V single atom on a free-standing 1H-MoTe$_2$ monolayer with a single O-for-Te substitution in the top Te layer, at the lowest-energy site by r²SCAN+rVV10 → shortest vanadium–tellurium distance 2.64 Å